Calculations on an Al_Co center (site 3 of 4) in tetragonal NiPtCo4Fe6 (P4mm) (25% Al substitution) with LDA yield a density of states within about 0.4 eV of the Fermi level of 1.035 states/eV per atom, a spin polarisation near the Fermi level of -55.19 %, a net spin moment of the cell of 20.92 μB and a largest spin moment on one atom of 2.771 μB.
With PBEsol, we obtain for an In_Bi center in tetragonal Bi2Pd4Ba (P42/mnm) (substituted fraction x = 1/8) a density of states within about 0.4 eV of the Fermi level of 0.552 states/eV per atom.
Calculations on a Rh_Nb^0 center in tetragonal PtRh2Nb (P4/mmm) (32-atom simulation cell) with HSE06 yield a density of states within about 0.4 eV of the Fermi level of 0.579 states/eV per atom.
With rev-vdW-DF2, we obtain for a Zr_Pt^0 center (next to 6 Te) in trigonal Pt2ZrS2Te4 (P3m1) (36-atom simulation cell) a density of states within about 0.4 eV of the Fermi level of 0.383 states/eV per atom.